Simulation summary

When AgGaHg2Te4 [No. 121] (-2.25% equibiaxial strain in (001)) is calculated with revPBE0, the computed minimum vertical band gap is 1.137 eV.

We ran MS1 on Zr2Ta2NbCo [C2/m] (+1% uniaxial strain along [001]) and found that its density of states within about 0.2 eV of the Fermi energy is 0.725 states/eV per atom.

We ran r2SCAN meta-GGA on C3CrTiW [No. 187] (ordered, space group P-6m2, 0% unlike pairs) and found that its formation enthalpy is -0.09 eV atom⁻¹.

When AsCu5Ti [No. 123] (lattice fixed to that of TiNi5As) is calculated with HSE06 hybrid DFT, the computed band gap is 0.00 eV.

When Au2CoIrSc4 [No. 166] is calculated with vdW-DF2, the density of states within about 0.2 eV of the Fermi energy is 0.689 states/eV per atom, the spin polarization near the Fermi level is -3.49 % and the largest local spin magnetic moment μ_spin is 0.706 μB.

We ran DFT (PBEsol) on AcBa2I2LaO4 [No. 6] (ordered, space group Amm2, 76% unlike pairs) and found that its E − E(Amm2 order, 53% unlike pairs) is -7.040 meV/atom.

When InPd7 [No. 139] (-4.5% axial strain along [001] at fixed cross-section) is calculated with r2SCAN meta-GGA, the density of states within about 0.2 eV of the Fermi energy is 1.131 states/eV per atom and the applied uniaxial stress (σ > 0 for tension) is -10.75 GPa.

We ran TASK on ordered Cs0.5Na1.5S [No. 115] and found that its hole effective mass mh* harmonically averaged over directions is 1.686 mₑ.

When Na2MgH4 [I4/mmm] is calculated with DFT-LDA, the atomic volume is 11.7 Å³ per atom.

When AgLa3O6 [No. 10] (lattice fixed to that of La3CuO6) is calculated with SevenNet-0+D3(BJ) (machine-learned potential), the Voigt–Reuss–Hill shear modulus is 45.32 GPa, the VRH-averaged elastic modulus E is 120.3 GPa, the Voigt-Reuss-Hill Poisson ratio ν_VRH is 0.328, the polycrystalline longitudinal elastic wave velocity vl is 5.021 km/s, the transverse acoustic velocity vT in polycrystalline form is 2.541 km/s and the Debye temperature from elastic constants is 346.3 K.

When VAu6Zn [P4/mmm] is calculated with DFT-LDA, the density of states within about 0.4 eV of the Fermi energy is 0.670 states/eV per atom and the largest local spin magnetic moment μ_spin is 2.285 μB.

When Ag3Al2InSe6 [No. 122] is calculated with HSEsol, the computed band gap is 1.68 eV.

In the lab, unstrained O2Ti (phase not stated) shows a band gap of 3.0 eV (bulk). We ran r2SCAN meta-GGA on ramsdellite-type O2Ti (+2.4% axial strain along [001] at fixed cross-section) and found that its computed band gap is 2.93 eV.

We ran r2SCAN+rVV10 on Cd6S4SeTe [No. 8] (remark: doubtful: it includes the strain energy of another functional's geometry) and found that its formation enthalpy is -0.74 eV atom⁻¹.

When CSi4Sn3 [No. 160] (under 1 GPa) is calculated with DFT (PBEsol), the density of states within about 0.2 eV of the Fermi energy is 0.223 states/eV per atom.

We ran TASK on BaCl6V [No. 148] (uud state) and found that its largest local spin magnetic moment μ_spin is 1.162 μB.

We ran DFT-LDA on ordered Ti1.5Hf1.5C2 [No. 156] and found that its computed band gap is 0.00 eV.

We ran HSE06 hybrid DFT on AuCu2Pd6Sn3 [No. 47] (-2.25% equibiaxial strain in (010)) and found that its computed band gap is 0.00 eV.

We ran DFT-LDA on GeIr3Mn2 [No. 164] (under 6 GPa) and found that its net magnetic moment μ is 1.45 μ_B/atom.

We ran r2SCANh on H6IrLa [No. 166] (lattice fixed to that of LaCrH6) and found that its computed band gap is 3.53 eV.

When CdZn2S3 [P3m1] is calculated with MACE-MPA-0 (machine-learned potential), the atomic volume is 22.1 Å³ per atom.

We ran r2SCAN meta-GGA on InAl5PAs5 [Pmm2] and found that its cell length a is 4.034 Å, its unit cell dimension b is 4.043 Å, its unit-cell edge length c is 17.14 Å, its density ρ is 3.893 g/cm³ and its ⟨dNN⟩ is 2.455 Å.

We ran DFT (PBEsol) on Co3CuTaW [No. 160] and found that its formation enthalpy is -0.02 eV atom⁻¹.

We ran PET-MAD-S 1.6 (machine-learned potential) on Cu2PbSb2Sr [No. 164] and found that its atomic volume is 25.3 Å³ per atom.

We ran DFT (PBEsol) on Cu2NiSn3 [No. 65] and found that its formation enthalpy is -0.07 eV atom⁻¹.

We ran HSE06 hybrid DFT on H6LaRh [No. 166] and found that its atomic volume is 9.2 Å³ per atom.

When Al3CuRh4 [No. 47] (under 1.5 GPa) is calculated with HSE06 hybrid DFT, the density of states within about 0.2 eV of the Fermi energy is 0.252 states/eV per atom.

When CdPt2Sc [No. 123] is calculated with r2SCAN meta-GGA, the formation enthalpy is -0.95 eV atom⁻¹.

We ran DFT (PBEsol) on Co2FeNi2Pt [No. 38] (ordered, space group Amm2, 71% unlike pairs) and found that its atomic volume is 11.4 Å³ per atom.

When Cl5K3Mn [No. 140] is calculated with r2SCAN meta-GGA, the single-crystal elastic constant C44 is 12.13 GPa, the largest local spin magnetic moment μ_spin is 4.374 μB, the Voigt-Reuss-Hill Poisson ratio ν_VRH is 0.266, the polycrystalline longitudinal elastic wave velocity vl is 3.519 km/s, the transverse acoustic velocity vT in polycrystalline form is 1.987 km/s and the Debye temperature from elastic constants is 216.2 K.

We ran rev-vdW-DF2 on In2S3Sb2Te3 [No. 10] and found that its atomic volume is 27.5 Å³ per atom.

When CO2 [R-3c] (at 3 GPa) is calculated with HSE06+D3, the lowest zone-center optical phonon frequency (negative if imaginary) is 52.44 cm-1.